{"compound": "CuCl(110)", "system": "top Cu atom (originally bonded to 3 Cl) carrying 1 py (py = pyridine), 1.60 nm² cell", "method": "r²SCAN+rVV10", "remark": "the whole slab distorted, so it may not be the real surface", "net Bader charge on the Cu atom [e]": 0.63, "sum of the Bader charges of the ligands [e]": 0.08, "displacement of the Cu atom toward the vacuum [Å]": 0.40, "length of the shortest bond between Cu and a surface atom [Å]": 2.32, "number of surface atoms still bonded to the Cu atom": 3}
{"compound": "clean (111) surface of Cu2O", "system": "top Cu atom (originally bonded to 1 O) carrying 1 Cl and 2 py (the surface has 1 H on its O atoms; py = pyridine), 1.24 nm² cell", "method": "r²SCAN+rVV10", "remark": "another spin state is close in energy; crowded by its periodic images; its electronic state is in doubt", "net Bader charge on the Cu atom [e]": 0.58, "sum of the Bader charges of the ligands [e]": -0.55, "displacement of the Cu atom toward the vacuum [Å]": 2.00, "number of surface atoms still bonded to the Cu atom": 0}